Simulation summary

AlAs (No. 216), 1/2[1-10](111) slip, in the shuffle set, under 2% tensile biaxial strain in the plane / PBEsol on r2SCAN geometries (remark: not checked against measurements) / unstable stacking fault energy (also relaxed sideways) 976 mJ/m²
adsorbate layer of (CH3)3CN on Al3Ta(110) with Al termination, 1.86 nm² cell / optB88-vdW//rev-vdW-DF2 (remark: not checked against measurements) / mean formation energy per adsorbate (0.5 per nm², against CH4(g), NH3(g) and H2(g)) 1.38 eV / mean formation energy per adsorbate (1.1 per nm², against CH4(g), NH3(g) and H2(g)) 1.35 eV / mean formation energy per adsorbate (1.6 per nm², against CH4(g), NH3(g) and H2(g)) 1.42 eV / mean formation energy per adsorbate (2.2 per nm², against CH4(g), NH3(g) and H2(g)) 1.46 eV / mean formation energy per adsorbate (2.7 per nm², against CH4(g), NH3(g) and H2(g)) 1.51 eV / mean formation energy per adsorbate (3.2 per nm², against CH4(g), NH3(g) and H2(g)) 1.66 eV
pristine Ru(0001), C atom (in CH3O2S; bonded to 3 H and S) of reacted MeSO3H (split into CH3O2S (on Ru) and OH (on Ru)), coverage 0.99 per nm² / RPBE ΔSCF on r2SCAN+rVV10 geometries (remark: its lab check passed, but had no case like this; other products may be lower) / core-level C 1s binding energy (from the Fermi level, calibrated to one measured line) 285.20 eV
reaction MoH2Cp2* → MoH2(cyclo[CCHCHCHCH])(Cp)* + H* on Mo/N-terminated β-Mo2N(001) / harmonic transition-state theory on RPBE//rev-vdW-DF2 (remark: it probably has a faster way to split) / log10 of the forward rate constant in s⁻¹ (200 °C) 7.0 / log10 of the forward rate constant in s⁻¹ (300 °C) 7.9 / log10 of the forward rate constant in s⁻¹ (400 °C) 8.6 / log10 of the backward rate constant in s⁻¹ (300 °C, per site at unit coverages) 4.8 / log10 of the reaction probability per collision from the gas (300 °C) 0.0